Simulation summary

| crystal | system | method | P-Si distance at the transition state (a bond that the reaction forms) [Å] | H-Si distance at the transition state (a bond that the reaction forms) [Å] | P-H distance at the transition state (a bond that the reaction breaks) [Å] | lower bound on the transition state's imaginary frequency [cm-1] |
|---|---|---|---|---|---|---|
| Si(111) with H termination away from the reaction site | reaction PH3(g) → PH2* + H* (dissociative adsorption) at two neighbouring top atoms (bare Si and bare Si), 1.15 nm² cell | r2SCAN+rVV10 | 2.27 | 2.07 | 1.58 | 476 |